DFT results

formula	space group	functional	electron effective mass m* [m₀]
C₁₄H₁₂O₆S₃	C2/c	r2SCAN+rVV10	2.60
KSb₃O₄Cl₂	Amm2	r2SCAN	0.66
Al₂Ba₂NaH₁₁	I4/mmm	r2SCAN	0.58
BiRb₂HBr₆	Cm	r2SCAN+rVV10	0.94